Computed values

According to HSE06, Ra$_2$CuScO$_4$ (space group P4/mmm) has a computed band-gap energy of 3.6 eV.
According to HSE06, Na$_2$ThP$_2$ (space group P$\bar{3}$m1) has a computed band-gap energy of 2.0 eV.
At the HSE06 level, Li$_8$As$_2$Se (space group Immm) shows a computed band-gap energy of 1.8 eV.
According to HSE06, RbTbGeBr$_6$ (space group P312) (remark: 4f levels left out) has a computed band-gap energy of 4.3 eV.
At the r²SCAN level, TlClO4 (space group Pnma) shows a computed band-gap energy of 5.3 eV.
According to HSE06, C$_{13}$H$_{18}$N$_6$O (space group P$\bar{1}$) has a computed band-gap energy of 3.9 eV.
According to HSE06, ammonium stannic chloride (space group Fm$\bar{3}$m) has a computed band-gap energy of 3.6 eV.
At the r²SCAN level, ScMg$_{14}$Zn (space group P4/mmm) shows a computed band-gap energy of 0.0 eV.
According to r²SCAN, W3Mn8Al (space group P3m1) has a computed band-gap energy of 0.0 eV.
At the r²SCAN level, CsNaRu$_2$O$_8$ (space group C2/m) shows a computed band-gap energy of 0.2 eV.
At the HSE06 level, Mg2FeI6 (space group C2/m) shows a computed band-gap energy of 3.3 eV.
According to HSE06, Ca$_2$CoAlO$_5$ (space group P1) has a computed band-gap energy of 2.0 eV.